Calculated properties

1. cubic diamond (C), Cu at an interstitial site, charge state +1: r²SCAN + T-matrix (remark: not checked against measurements; rough, as a distortion around the defect is nearly unstable) lowest frequency of resonant phonon scattering, identified from phase shifts, sharp or broad 1.9 THz
2. shorted metal-ferroelectric-metal structure of Pca2_1 HfO2(111) with Ru(0001) as top and bottom electrodes, 6 cation planes thick, hcp Ru strained to fit the film, abrupt single-domain model, polarization counted from cubic fluorite, with 1/2 H added for each outermost cation at its top interface, at the bottom electrode: TASK on r²SCAN+rVV10 geometries (remark: the same calculation in r2SCAN+rVV10 missed its lab check; includes any change in the interface's bonding) n-type Schottky barrier for P away from the electrode relative to P toward it -0.24 eV
3. amorphous In-Ga-O with In:Ga = 3:1, O atom (neighbours Ga at 1.86 Å (which has 4 O), Ga at 1.94 Å (5 O), In at 2.23 Å (3 O); 2.61 Å from the defect) at an O vacancy with one H 2.6 Å away (charge -1; as H on metal; the missing O was bonded to 3 In; the metals nearest to the vacant site are In at 1.6 Å, In at 2.2 Å, In at 2.5 Å, In at 2.8 Å and Ga at 3.0 Å): HSE06 on r²SCAN geometries (remark: such values missed their lab check; a learned potential made the glass; it may ionize in a larger cell; metals trap two of the electrons, and in HSE06 such forms are almost never as stable as charge +1) nuclear quadrupole coupling constant C_Q of ¹⁷O 5.01 MHz, EFG asymmetry parameter η 0.30
4. rearranged form of amorphous Al2O3 with F, one impact of a neutral 15 eV Ar atom, incident along the normal, aimed at a point 0.1 Å from the highest atom, which is F, on a line that passes 0.07 Å from F 1.3 Å above the top and 0.98 Å from Al at the top, slab at 0 K, at the moment of the greatest force on the projectile: RPBE on r²SCAN geometries (remark: not checked against measurements; one trajectory, not a mean; a learned potential made the glass) potential energy V (zero for the slab at rest with the projectile far away) 6.45 eV
5. amorphous-phase Ga2O3, O atom (bonded to 3 Ga at 1.83 to 2.01 Å) (the 4th highest in coupling of 5 such), defect-free, melt-quenched sample 6: r²SCAN (remark: such values missed their lab check; a learned potential made the glass) nuclear quadrupole coupling constant C_Q of ¹⁷O 4.96 MHz, EFG asymmetry parameter η 0.57
6. a single Zn adatom on monolayer h-BN, unreacted with the surface: r²SCAN+rVV10 (remark: this method missed its lab check) E_bind vs. free atom (> 0 if bound) 0.14 eV
7. amorphous Ga-Zn-O with Ga:Zn = 5:1, O atom (bonded to 2 Ga and 1 Zn; 3.14 Å from the defect) at interstitial H (charge +1; as a hydroxyl; nearest metals Ga at 2.4 Å, Ga at 2.4 Å, Ga at 2.8 Å, Zn at 2.9 Å and Ga at 3.0 Å): r²SCAN (remark: such values missed their lab check; a learned potential made the glass) nuclear quadrupole coupling constant C_Q of ¹⁷O 5.44 MHz, EFG asymmetry parameter η 0.44
8. SnSSe (S-Sn-Se from the bottom) on PtSe2 bilayer midway between AbC AcB and AbC BaC stacking, stacking order: bottom → top, anions: uppercase, in-plane lattices: strained to match: HSE06-D3(BJ) on r²SCAN+rVV10 geometries (remark: not checked against measurements) potential step (top vacuum minus bottom vacuum) 354.4 mV
9. Si, substitutional Au impurity next to a substitutional Se impurity, charge +2, spin 1/2, about Cs symmetry, nucleus: Si with 3 Si at 2.32 to 2.38 Å and 1 Au at 2.43 Å, 4.04 Å from the atom with the most spin, mean of 2 alike: r²SCAN on HSE06 geometries (remark: the isotropic part lacks core polarization) isotropic hyperfine interaction with the ²⁹Si nucleus -21.8 MHz, A_dip(²⁹Si) (A∥ = A_iso + 2A_dip) -8.97 MHz
10. zinc-blende CdTe in F-43m, Tc on Cd's site, net spin 4 μB at charge +1 and 5 μB at charge 0: HISS (remark: the spin is unsure; such values missed their lab check) vertical emission energy for radiative electron capture at charge state +1 1.50 eV, vertical optical transition energy for hole ionization at q = +1 0.35 eV
11. clean Mo(110) surface, Hf atom (bonded to 4 O, and to Mo of the surface) of intact adsorbed Hf(OEt)4, at a coverage of 0.65/nm²: PBEsol ΔSCF on r²SCAN+rVV10 geometries (remark: not checked against measurements; less sure for a transition metal in a compound) core-level Hf 4f7/2 binding-energy shift (relative to Hf bonded to 4 O in gaseous Hf(OEt)4, after adding the adsorbate-free surface's work function) -1.29 eV
12. bare Co(0001), C atom (in CO; bonded to O, and to Co of the surface; one of 2 alike) of the adsorbed product of the step Co(C5H5)(CO)* → Co(C5H5)* + CO* (earlier: CoCp(CO)2 dissociates at its bond to CO), coverage 1.19 per nm²: RPBE ΔSCF on r²SCAN+rVV10 geometries (remark: its lab check passed, but had no case like this; the product may have lower forms) C 1s BE (vs. EF, one-point calibration to experiment) 285.61 eV